| compound | space group | case | functional | remark | E<sub>f</sub> [eV] |
|---|---|---|---|---|---|
| RuIrO4 | Cmmm | neutral O interstitial, 24-atom cell, from the pure elements | OFR2 | doubtful: it includes the strain energy of another functional's geometry | 3.29 |